Computed values

Formula & Space group & Case & Theory & Result \\
\hline
Bi2InSbTe6 & - & sheet & DFT-PBEsol & calculated largest Eg near the Fermi energy 0.354 eV; calculated energy separation between the highest filled and lowest empty states 0.354 eV \\
K2Ag2SeTe & P4mm & - & DFT-PBEsol & a-axis lattice constant 4.581 Å; c lattice constant 7.768 Å \\
tetragonal Ba2CaWO6 & #87 & - & DFT-PBE & enthalpy of formation -2.83 eV per atom \\
graphite (C) & #194 & H_i^{×} defect, 36-atom cell, from the pure elements & rev-vdW-DF2 & E_form 1.55 eV \\